Simulation summary

Calculations on gaseous RuMeCl2 (name: dichloro(methyl)ruthenium) with binary-encounter-Bethe (BEB) theory on Hartree-Fock orbitals with an ωB97M-V threshold (remark: not checked against measurements; Hartree-Fock's electronic state may differ from DFT's) yield an ionization rate constant K_iz for Maxwellian electrons at T_e = 2 eV of 3.7e-16 m³/s, an ionization rate constant K_iz for Maxwellian electrons at T_e = 3 eV of 3e-15 m³/s, an ionization rate constant K_iz for Maxwellian electrons at T_e = 5 eV of 1.9e-14 m³/s and an ionization rate constant K_iz for Maxwellian electrons at T_e = 10 eV of 9.9e-14 m³/s.